Crystal	Case	Method	Remark	Distance from the N atom to its nearest neighbour, Al (charge 0) [Å]	Displacement of the N atom from the lattice site (charge 0) [Å]	Distance from the N atom to its nearest neighbour, Al (charge -1) [Å]	Displacement of the N atom from the lattice site (charge -1) [Å]	Distance from the N atom to its nearest neighbour, Al (charge -2) [Å]	Displacement of the N atom from the lattice site (charge -2) [Å]
alpha-AlF3	substitutional N on the F site (NF)	DD-RSH-CAM	this charge state isn't settled	1.88	0.02	1.78	0.28	1.69	0.43